DFT results

With DFT-PBEsol, we obtain for Na₄ZnSb₂ in R3̄m a hole effective mass (harmonic mean over directions) of 0.545 mₑ, a G_Hill of 6.95 GPa, an E_VRH of 18.45 GPa, a single-crystal elastic constant C11 of 35.53 GPa and a single-crystal elastic constant C12 of 8.18 GPa.
Calculations on ordered Cd₀.₅Hg₀.₂₅Zn₀.₂₅S in R3m with DFT-PBEsol yield a hole effective mass (harmonic mean over directions) of 0.223 mₑ, a G_Hill of 19.24 GPa, an E_VRH of 52.46 GPa, a single-crystal elastic constant C11 of 92.22 GPa and a single-crystal elastic constant C12 of 48.86 GPa.
Calculations on ordered Rb₂S₀.₅Se₀.₅ in P4/mmm with DFT (r2SCAN) (remark: doubtful) yield a hole effective mass (harmonic mean over directions) of 2.906 mₑ.
Calculations on Ga2AlAs3 in Cmc21 with DFT-PBEsol yield a hole effective mass (harmonic mean over directions) of 0.160 mₑ, a G_Hill of 40.92 GPa, an E_VRH of 102.8 GPa, a VRH Poisson's ratio of 0.256 and a Vickers hardness (empirical model) of 6.178 GPa.
Calculations on K2AcSbS4 in P2/m with DFT (r2SCAN) (remark: doubtful) yield a hole effective mass (harmonic mean over directions) of 1.137 mₑ.
With AK13, we obtain for CsLiGeF₆ in P312 (remark: doubtful) a hole effective mass (harmonic mean over directions) of 5.403 mₑ.
Calculations on Na₂LiTaO₄ in Cm with DFT (r2SCAN) (remark: doubtful) yield a hole effective mass (harmonic mean over directions) of 1.750 mₑ.
Calculations on K3VS2Se2 in Cmm2 with DFT (r2SCAN) (remark: doubtful) yield a hole effective mass (harmonic mean over directions) of 7.571 mₑ.
Calculations on Rb2TlSbO4 in Imm2 with mBEEF (remark: doubtful) yield a hole effective mass (harmonic mean over directions) of 1.425 mₑ.
Calculations on KPbIrH₆ in P3m1 with PBEsol+SOC yield a hole effective mass (harmonic mean over directions) of 1.179 mₑ.
Calculations on LuAuO2 in P63/mmc with PBEsol+U+D3 yield a hole effective mass (harmonic mean over directions) of 0.663 mₑ.
Calculations on CuAu-ordered Ga₀.₅Al₀.₅N in P4̄m2 with DFT-PBEsol yield a hole effective mass (harmonic mean over directions) of 0.521 mₑ.